DFT results

With DD-PBE0 on HSE06 geometries, we obtain for a Hf-on-Al substitution adjacent to a Cl-on-O substitution in α-alumina (charge +1, spin 1/2, about C1 symmetry, nucleus: Al with 6 O at 1.81 to 1.99 Å, 3.19 Å from the atom with the most spin) (remark: the isotropic part lacks core polarization) an isotropic ²⁷Al hyperfine coupling a of 14.7 MHz and an axial ²⁷Al hyperfine coupling b (A∥ = a + 2b) of 0.78 MHz.

With HSE06, we obtain for an Ir-on-Al substitution in w-aluminum nitride (charge -2, spin 1, about C3v symmetry, nucleus: Al with 4 N at 1.87 to 1.90 Å, 5.16 Å from the atom with the most spin, mean of 6 alike) (remark: the isotropic part lacks core polarization) an isotropic ²⁷Al hyperfine coupling a of 1.31 MHz and an axial ²⁷Al hyperfine coupling b (A∥ = a + 2b) of 0.23 MHz.